Simulation summary

The (100) facet of Ge2 Pd2 U1 (I4/mmm) (6.1 Å film) was studied in LDA (remark: not the ground state), where its work function equals 4.37 eV. Within GGA-PBEsol, the (10-10) facet of Ir3 La2 Ru1 (P6_3/mmc) (14.1 Å film) is found to have a work function of 2.89 eV. The (110) surface of CoNiCuAl3 (P4mm) (4.1 Å film) was studied in PBEsol+SOC, where its work function equals 4.79 eV. Within r²SCAN+D3(BJ)+SOC, the (101) surface of Ag4Sn (I4/m) (3.5 Å film) is found to have a work function of 4.30 eV.